crystal & space group & theory & remark & alloy formation enthalpy from the Cm parent compounds Zn$_{4}$Se$_{3}$Te and Mg$_{4}$Se$_{3}$Te [meV per atom] \\
\hline
Mg3ZnSe3Te & P1 & PBE & doubtful: it includes the strain energy of another functional's geometry & -1.601 \\